Calculated properties

crystal; space group; system; method; median free path of the heat carriers [nm]; median speed of heat-carrying phonons [km s⁻¹]; median τ of heat-carrying phonons [ps]
RbFe₂S₃ (rubidium iron sulfide); Cmcm, orthorhombic; T/K = 600; r2SCAN; 4.0; 2.1; 1.6